Computed values

| Formula | Case | Method | Remark | Result |
|---|---|---|---|---|
| amorphous In-Ga-Zn oxide (In:Ga:Zn = 3:1:2) | O atom (bonded to 1 In and 2 Ga; 3.47 Å from the defect) at an O vacancy (charge +2; the missing O was bonded to 2 In and 1 Zn; nearest metals Zn at 2.0 Å, In at 2.3 Å, In at 2.6 Å, Ga at 3.2 Å and Zn at 3.3 Å) | DFT (r2SCAN) | such values missed their lab check; a learned potential made the glass | quadrupole coupling C_Q of ¹⁷O 6.16 MHz; field-gradient asymmetry η 0.50 |
| amorphous In-Ga-Zn oxide (In:Ga:Zn = 1:1:4) | O atom (bonded to 1 In, 1 Ga and 2 Zn at 1.86 to 2.23 Å), defect-free, quenched sample 3 | HSE06 on r2SCAN geometries | such values missed their lab check; a learned potential made the glass | quadrupole coupling C_Q of ¹⁷O 3.70 MHz |
| amorphous InGaZnO4 generated with a cooling rate of 270 K/ps | O atom (bonded to 2 In and 1 Ga; 2.56 Å from the defect) at an O vacancy holding two H (charge 0; as two H on metals; the missing O was bonded to 2 In and 2 Ga; nearest metals Ga at 1.8 Å, In at 2.1 Å, Ga at 2.4 Å, In at 2.5 Å and In at 3.6 Å) | LAK on r2SCAN geometries | such values missed their lab check; a learned potential made the glass | quadrupole coupling C_Q of ¹⁷O 4.87 MHz |
| amorphous In-Ga-Zn-O (In:Ga:Zn = 1:4:1) | O atom (bonded to 2 Ga and 1 Zn at 1.83 to 1.98 Å), pristine, quenched model 2 | HSE06 on r2SCAN geometries | such values missed their lab check; a learned potential made the glass | quadrupole coupling C_Q of ¹⁷O -6.00 MHz |
| amorphous InGaO_x (In/Ga = 2/1) | O atom (bonded to 1 In and 2 Ga at 1.92 to 2.13 Å), pristine, quenched model 2 | DFT (r2SCAN) | such values missed their lab check; a learned potential made the glass | quadrupole coupling C_Q of ¹⁷O -3.49 MHz; field-gradient asymmetry η 0.85 |
| non-crystalline In2O3 | O atom (bonded to 4 In at 2.05 to 2.31 Å), pristine, quenched model 3 | DFT (r2SCAN) | such values missed their lab check; a learned potential made the glass | quadrupole coupling C_Q of ¹⁷O 2.37 MHz; field-gradient asymmetry η 0.74 |
| amorphous In-Ga-Zn-O (In:Ga:Zn = 3:1:1) | O atom (bonded to 4 In at 2.13 to 2.35 Å), pristine, quenched model 1 | r2SCAN with semicore states | such values missed their lab check; a learned potential made the glass | quadrupole coupling C_Q of ¹⁷O 3.44 MHz |
| amorphous In-Ga-Zn-O (In:Ga:Zn = 4:2:3) | O atom (bonded to 3 In; 3.51 Å from the defect) at interstitial H (charge -1; as a hydroxyl; nearest metals Zn at 2.7 Å, Ga at 2.7 Å, Zn at 2.7 Å, In at 2.8 Å and In at 3.0 Å) | HSE06 on r2SCAN geometries | such values missed their lab check; a learned potential made the glass; metals trap two of the electrons, and in HSE06 such forms are almost never as stable as charge +1; includes a lasting rearrangement of the glass | quadrupole coupling C_Q of ¹⁷O 5.84 MHz |
| amorphous In-Ga-Zn-O (In:Ga:Zn = 5:1:6) | O atom (bonded to 4 In; 3.37 Å from the defect) at an O vacancy holding one H (charge -1; as H on metal; the missing O was bonded to 1 In, 1 Ga and 1 Zn; nearest metals In at 1.7 Å, In at 2.0 Å, In at 2.3 Å, Zn at 2.3 Å and Zn at 3.7 Å) | LAK on r2SCAN geometries | such values missed their lab check; a learned potential made the glass; the structure isn't a minimum in HSE06; metals trap two of the electrons, and in HSE06 such forms are almost never as stable as charge +1 | quadrupole coupling C_Q of ¹⁷O 1.94 MHz |
| amorphous In-Ga-Zn-O (In:Ga:Zn = 2:2:1) | O atom (bonded to 2 In and 1 Ga at 1.92 to 2.18 Å), pristine, quenched model 3 | DFT (r2SCAN) | such values missed their lab check; a learned potential made the glass | quadrupole coupling C_Q of ¹⁷O 4.48 MHz; field-gradient asymmetry η 0.42 |
| amorphous In-Ga-Zn-O (In:Ga:Zn = 4:1:1) | O atom (bonded to 3 In and 1 Zn at 2.06 to 2.48 Å), pristine, quenched model 4 | DFT (r2SCAN) | such values missed their lab check; a learned potential made the glass | quadrupole coupling C_Q of ¹⁷O 4.12 MHz; field-gradient asymmetry η 0.38 |
| amorphous In-Ga-Zn oxide (In:Ga:Zn = 10:1:1) | O atom (bonded to 4 In; 3.87 Å from the defect) at an O vacancy (charge 0; the missing O was bonded to 2 In and 1 Ga; nearest metals In at 1.7 Å, In at 1.8 Å, Ga at 2.2 Å, In at 3.6 Å and Zn at 3.8 Å) | LAK on r2SCAN geometries | such values missed their lab check; a learned potential made the glass; it may ionize in a larger cell | quadrupole coupling C_Q of ¹⁷O 1.42 MHz |
| amorphous InZnO_x (In/Zn = 2/1) | O atom (bonded to 4 In; 3.42 Å from the defect) at interstitial H (charge -1; as a hydroxyl; nearest metals In at 2.3 Å, Zn at 2.3 Å, In at 2.4 Å, In at 2.5 Å and In at 2.9 Å) | HSE06 on r2SCAN geometries | such values missed their lab check; a learned potential made the glass; it may ionize in a larger cell; metals trap two of the electrons, and in HSE06 such forms are almost never as stable as charge +1; includes a lasting rearrangement of the glass | quadrupole coupling C_Q of ¹⁷O -2.46 MHz |
| amorphous In-Ga oxide (In:Ga = 1:2) | O atom (bonded to 3 In and 1 Ga; 2.83 Å from the defect) at interstitial H (charge +1; as a hydroxyl; nearest metals Ga at 2.4 Å, In at 2.5 Å, Ga at 2.6 Å, In at 2.7 Å and Ga at 2.8 Å) | LAK on r2SCAN geometries | such values missed their lab check; a learned potential made the glass | quadrupole coupling C_Q of ¹⁷O 2.85 MHz |
| amorphous InZnO_x (In/Zn = 1/1) | O atom (bonded to 3 In and 1 Zn; to 2 In and 2 Zn without the defect; 2.53 Å from the defect) at interstitial H (charge -1; as H on metal; nearest metals Zn at 1.6 Å, In at 1.9 Å, Zn at 2.4 Å, Zn at 2.7 Å and In at 2.8 Å) | HSE06 on r2SCAN geometries | such values missed their lab check; a learned potential made the glass; usually not the lowest form at this charge | quadrupole coupling C_Q of ¹⁷O -3.10 MHz |
| non-crystalline Ga2O3 | O atom (bonded to 4 Ga; to 3 Ga without the defect; 3.77 Å from the defect) at an O vacancy holding one H (charge -1; as H on metal; the missing O was bonded to 3 Ga; nearest metals Ga at 1.7 Å, Ga at 1.9 Å, Ga at 2.2 Å, Ga at 2.7 Å and Ga at 3.2 Å) | LAK on r2SCAN geometries | such values missed their lab check; a learned potential made the glass; metals trap two of the electrons, and in HSE06 such forms are almost never as stable as charge +1 | quadrupole coupling C_Q of ¹⁷O -3.08 MHz |